Computed values

compound; symmetry; case; method; remark; result
BaRhCu2; R-3m; (11-20) surface, 6.4 Å film; HSE06; -; WF 3.09 eV
monoclinic CO3Zr8; C2/m; V_Zr[0] defect (site 1 of 3), 36-atom cell; PBEsol; -; average DOS within approximately ±0.4 eV of the Fermi level 0.683 states/eV per atom
AgHg2InSe4; I-42m; neutral Se interstitial, 32-atom cell; HSE06; -; "calculated maximum bandgap in the neighbourhood of the Fermi energy 0.638 eV; calculated energy gap between occupied and unoccupied states 0.638 eV"
tetragonal Al2EuGa2; I4/mmm; (100) face, 4.2 Å film; r2SCAN; -; surface energy σ 1.04 J/m2
Mg2HgZn2Se5; I-4m2; -; r2SCAN; -; V/N 25.4 Å³ per atom
monoclinic GeNa2Se3; P21/c; S_Se defect (site 2 of 3), 1 in 12; LDA; doubtful: it includes the strain energy of another functional's geometry; substitution energy -0.31 eV
orthorhombic AuCoNa2O4; Amm2; (010) face, 3.6 Å film; r2SCAN; not the ground state; CBM depth below vacuum 3.06 eV
rhombohedral CdO6Sc2Sn; R3; Ti_Sc defect (site 2 of 2), 1 in 8; r2SCAN; -; substitution energy 2.34 eV